MACE-MPA-0 (machine-learned potential) gives NbWCrN$_3$ [#156] (remark: not the ground state; without LO-TO splitting) a highest phonon wavenumber at q = 0 (without LO–TO splitting) of 572 cm^-1.
rigid-ion Morse (force field) predicts that Ba$_2$SnTiO$_6$ [#123] (+3% uniaxial strain along [100], other dimensions held) has an E$_{strain}$ of 8.403 meV per atom and a uniaxial stress (tension positive) of 6.348 GPa.
PBE predicts that Na$_7$LiB$_4$O$_{10}$ [#1] (+1% biaxial strain in the (001) plane) has a mean atomic volume of 12 A^3/atom.
PBEsol predicts that Fe3Pt2Pd3Ag4 [P2/m] (remark: not the ground state) has a mean bond length between the Ag site and its 12 nearest neighbours of 2.760 angstrom.